First-principles data

## MgCa4 in No. 87, neutral vacant Mg site (VMg), 25-atom supercell, Ca-rich conditions
hybrid DFT (HSE06) results
remark: doubtful: it includes the strain energy of another functional's geometry
formation energy: 0.6 eV